crystal, space group, functional, result
cubic CoPd6Cu, Fm-3m, r2SCAN, plasma frequency ωp 5.67 eV; Fermi-surface rms average of vF 3.88 ×10⁵ m/s; ρ0λ product 7.75 ×10⁻¹⁶ Ω m²; current spin polarization 37 %
trigonal Ni10SnP3, P-3m1, r2SCAN, plasma frequency ωp 1.29 eV; Fermi-surface rms average of vF 1.50 ×10⁵ m/s; ρ0λ product 49.9 ×10⁻¹⁶ Ω m²; lowest free-carrier plasma energy 1.13 eV; maximum plasma frequency 1.56 eV; ρ0λ along the best axis 37.5 ×10⁻¹⁶ Ω m²
tetragonal Sc2ZrRu5B2, P4/mbm, r2SCAN, plasma frequency ωp 3.59 eV; Fermi-surface rms average of vF 3.27 ×10⁵ m/s; ρ0λ product 14.8 ×10⁻¹⁶ Ω m²; lowest free-carrier plasma energy 2.51 eV; maximum plasma frequency 5.11 eV; ρ0λ along the best axis 8.45 ×10⁻¹⁶ Ω m²
tetragonal Tm2Au2Sn, P4_2/mnm, r2SCAN, plasma frequency ωp 3.26 eV; Fermi-surface rms average of vF 5.66 ×10⁵ m/s; ρ0λ product 28.8 ×10⁻¹⁶ Ω m²; lowest free-carrier plasma energy 2.82 eV; maximum plasma frequency 3.99 eV; ρ0λ along the best axis 18.2 ×10⁻¹⁶ Ω m²